Calculations on gaseous TaF4(NH2) (name: amidotetrafluorotantalum) with ωB97X-D3(BJ) yield a Hirshfeld charge on the Ta atom of 0.95 e, a least positive Hirshfeld charge on one F atom of -0.23 e, a most positive Hirshfeld charge on one F atom of -0.22 e and a Hirshfeld charge on the amido ligand of -0.05 e.
With r²SCAN-D4/SMD//B3LYP-D4 with no outer waters, we obtain for the aqueous half-reaction [RuF3(OH)2(H2O)]⁻ + H⁺ + e⁻ ⇌ [RuF3(OH)(H2O)2]⁻ (remark: the same calculation in ωB97M-V/SMD missed its lab check; the method's mean absolute error on like measurements is 0.26 V) a standard reduction potential vs SHE of -0.13 V.
With DFT-PBEsol, we obtain for interstitial N at the coincidence interface of Al-terminated θ-CuAl2(001) with O-terminated α-quartz SiO2(0001) (one solute atom per 1.08 nm², matched at 3:5 surface cells, rotated by 15°, SiO2 strained by 3.5% and -0.4%) (remark: the same calculation in r2SCAN missed its lab check; an idealized interface, with no sites tried inside the SiO2; the partner has distorted; the conductor would break within itself first; the fracture surfaces are metastable; the bare oxygen-rich face may have a lower form) a Rice-Wang change in the work of separation per solute atom (negative if embrittling) (solute on the CuAl2 fracture surface) of 0.35 eV.
With r²SCAN + Boltzmann transport with a constant relaxation time, we obtain for face-centered cubic gold (r2SCAN structure) (remark: this method missed its lab check on Hall coefficients for a constant mean free path) an ordinary weak-field Hall coefficient at 295 K (negative if electron-like) of -0.841 ×10⁻¹⁰ m³/C.
With optB88-vdW//rev-vdW-DF2, we obtain for Mo(C2H4)Cp2Cl adsorbed on Mo(110) (remark: the same calculation in rev-vdW-DF2 missed its lab check; some starts fell apart, so it may be short-lived) a formation energy (against Mo(s), CH4(g), HCl(g) and H2(g)) of 7.31 eV.
With PBEsol on HSE06 geometries, we obtain for Al on Ga's site next to a vacancy of Ga in wurtzite GaN (space group P63mc) (charge 0, spin 3/2, about Cs symmetry, nucleus: Ga with 4 N at 1.92 to 1.96 Å, 1.92 Å from the atom with the most spin, mean of 2 alike, the lower in isotropic coupling's size of 2 such) a quadrupole coupling eQVzz/h of ⁶⁹Ga of 8.88 MHz and a net spin on the atom (in its Voronoi cell) of -0.001 electrons.
Calculations on MoO2Cl2 adsorbed on a full inhibitor layer of acetic acid (bound by AcOH + OH* → C2H3O2* + H2O; 3.4 per nm²) on amorphous SiO2 with 4.1 OH per 100 Å² of surface (1.45 nm² cell) with transition-state theory on HSE06-D3(BJ)//r²SCAN+rVV10 (remark: not checked against measurements; one patch of a glass that a learned potential made; the slab has a lower form; with estimated vibrations) yield a Arrhenius activation energy of molecular desorption (400 °C) of 0.78 eV, a log10 of the rate constant of molecular desorption in s⁻¹ (250 °C) of 10.3, a log10 of the rate constant of molecular desorption in s⁻¹ (400 °C) of 12.0 and a log10 of the rate constant of molecular desorption in s⁻¹ (550 °C) of 13.1.
With DFT-r2SCAN, we obtain for a Zn atom (bonded to 3 O at 1.80 to 1.97 Å) in InGaZnO4 (amorphous, low density, 4.75 g/cm³) (defect-free, quenched sample 6) (remark: such values missed their lab check; a learned potential made the glass) a quadrupole coupling C_Q of ⁶⁷Zn of 52.0 MHz and a field-gradient asymmetry η of 0.79.
Calculations on F at the Σ3 (112)[1-10] symmetric tilt grain boundary in bcc W (one solute atom per 0.74 nm²) with DFT-PBEsol (remark: only its sign in r2SCAN was checked against measurements) yield a Rice-Wang change in the work of separation per solute atom (negative if embrittling) (solute left where the cleavage finds it) of -4.76 eV.
Calculations on a freestanding HfO2 membrane with (001) faces and 6 cation layers, derived from the polar oIII polymorph (Pca2_1) (polar axis c, at -3% biaxial strain, with 1 × (OH⁻ added on the positive face and H⁺ added on the negative face) per 25 Å² cell) with HSE06 on r²SCAN+rVV10 geometries (remark: not checked against measurements; sensitive to the arrangement of H; the k-mesh can miss a band edge) yield an ionisation energy (polarization's positive face) of 6.92 eV, an ionisation energy (polarization's negative face) of 7.45 eV, an electron affinity (polarization's positive face) of 2.34 eV, an electron affinity (polarization's negative face) of 2.87 eV and a calculated band gap (counting any surface states) of 4.6 eV.
With r²SCAN + T-matrix and Boltzmann transport, we obtain for interstitial H in wurtzite ZnO (space group P63mc) (charge +1, no free-carrier scattering, 1e20 defects/cm³) (remark: this method missed its lab check on dopants that give free carriers; the defect's scattering is probably a little low; rough, as an atom is too loosely held to be harmonic) a mean phonon-defect scattering rate (1.5 THz) of 160 ns⁻¹, a mean phonon-defect scattering rate (2 THz) of 69 ns⁻¹, a mean phonon-defect scattering rate (3 THz) of 56 ns⁻¹ and a mean phonon-defect scattering rate (4 THz) of 53 ns⁻¹.
With r²SCAN+rVV10, we obtain for a freestanding (001)-oriented monoclinic ZrO2 (P21/c) thin film with a thickness of 6 cation layers (with 3 H2O taken up on each face per 27 Å² cell) (remark: not checked against measurements; some molecules are loosely bound and turn easily; sensitive to the arrangement of H) a magnitude of the difference between its faces' vacuum levels of 0.96 eV and a change in ionisation energy from the bare film (from the bulk band edge, mean of both faces) of -1.01 eV.
Calculations on the isolated neutral Sc–Y diatomic system (lowest electronic state found, relative to the separate atoms) with scalar-relativistic CCSD(T) (remark: not checked against measurements) yield an interaction energy (0.9 Å apart) of 202.8 eV, an interaction energy (1 Å apart) of 131.9 eV, an interaction energy (1.1 Å apart) of 86.87 eV, an interaction energy (1.2 Å apart) of 57.66 eV, an interaction energy (1.3 Å apart) of 38.67 eV and an interaction energy (1.4 Å apart) of 25.95 eV.
Calculations on a substitutional P impurity at the Ga site in alpha-gallia (space group R-3c, rhombohedral) (neutral, 1e20 defects/cm³) with r²SCAN + T-matrix and Boltzmann transport (remark: this method missed its lab check) yield a lattice thermal conductivity at 300 K (perpendicular to c) of 14.1 W/(m K) and a lattice thermal conductivity at 300 K (along c) of 14.5 W/(m K).
With rev-vdW-DF2, we obtain for CH3C(CH3)O* → CH3C(CH2)O* + H* on N/Ti-terminated TiN(100) a C-H distance in the transition state (breaking bond) of 1.45 Å, a magnitude of the transition state's imaginary frequency (rigid slab) of 1259 cm-1, a net Bader charge on the adsorbate in the transition state of -0.24 e and a zero-point correction to the forward barrier of -0.12 eV.
With r²SCAN + one-dimensional multiphonon theory with HSE06 coupling, we obtain for an O interstitial in c-indium sesquioxide (net spin 1 μB at charge -1 and 0 μB at charge -2) (remark: one charge is never the lowest (negative U); such values missed their lab check badly, and real capture can be far faster) a direct multiphonon capture cross-section at 300 K (electron capture at charge -1) of 3.1e-20 cm².
With HSE06 ΔSCF on r²SCAN geometries, we obtain for Au on Si's site next to interstitial H in diamond cubic Si (space group Fd-3m) (charge -2, atom: Si with 3 Si at 2.32 to 2.34 Å and 1 Au at 2.40 Å, 2.4 Å from the defect) (remark: such values missed their lab check; one k-point can split like atoms by about 0.3 eV; the frozen core may make Si's shifts 10 to 20% too large) a core-level Si 2p binding-energy shift (relative to the perfect crystal) of -1.15 eV.
Calculations on the fcc Ir(111) / fcc Al(111) junction (listed from the bottom up, strained by up to 1.9%, close-packed rows parallel) with LAK + Landauer transport (remark: the same calculation in r2SCAN missed its lab check; an idealized interface) yield a specific resistance of 0.946 fΩ m², a mean electron reflection probability (incident from the lower Ir) of 64.7 %, a mean electron reflection probability (incident from the upper Al) of 55.4 % and a Landauer conductance per area of 0.6351 ×10¹⁵ S/m².
With rev-vdW-DF2, we obtain for SiI2CH3 on Si-terminated C54-TiSi2(111) a shortest bond from adsorbate Si to surface Ti of 2.58 Å, a shortest bond from adsorbate Si to surface Si of 2.79 Å, a shortest bond from adsorbate I to surface Si of 3.00 Å, a C-H bond length within the adsorbate of 1.10 Å, a C-Si bond length within the adsorbate of 1.90 Å and a longest Si-I bond length within the adsorbate of 2.66 Å.
With harmonic transition-state theory on optB88-vdW//rev-vdW-DF2, we obtain for the reaction CH2CHCHCHCHCH* → CH2CHCHCCHCH* + H* on Cu(111) (remark: the same calculation in rev-vdW-DF2 missed its lab check on barriers) a log10 of the forward rate constant in s⁻¹ (200 °C) of 0.9, a log10 of the forward rate constant in s⁻¹ (300 °C) of 3.0, a log10 of the forward rate constant in s⁻¹ (400 °C) of 4.5 and a log10 of the backward rate constant in s⁻¹ (300 °C, per site at unit coverages) of 7.1.
Calculations on the gas-phase ion-pair formation e⁻ + Zn(allyl)Me → ZnMe⁺ + allyl⁻ + e⁻ with CCSD(T)//ωB97X-D3(BJ) (remark: not checked against measurements) yield a thermochemical threshold energy at 0 K of 9.37 eV.
Calculations on polar orthorhombic (Pca21) ZrO2 with Ga on 3.12% of the cation sites and F on 1.56% of the anion sites (stress-free, one quasi-random Zr31GaO63F cell, uniform polarization reversal through the tetragonal structure) with DFT-PBEsol (remark: the same calculation in r2SCAN+rVV10 missed its lab check; real films switch at far lower fields) yield an intrinsic coercive field from the path's steepest slope (forward) of 9.1 MV/cm and an intrinsic coercive field from the path's steepest slope (backward) of 7.7 MV/cm.
Calculations on the post-reaction complex of the abstraction MoO2Br2 + H → MoO2Br + HBr in the gas phase (doublet) with PBE0-D3(BJ)//ωB97X-D3(BJ) (remark: not checked against measurements) yield an enthalpy at 298 K relative to the separated reactants of -57.7 kJ/mol.
Calculations on the aqueous cleavage of the Si-O bond of Si(OH)2F-OSi(OH)3 (a cluster model of SiO2) by HF (3 further explicit waters, etchant at 1 mol/L, associative path) with LC-ωPBE-D3(BJ)/SMD//B3LYP-D4 (remark: this method missed its lab check) yield a Gibbs energy of the product complex relative to the separated reactants (25 °C) of 21.7 kJ/mol.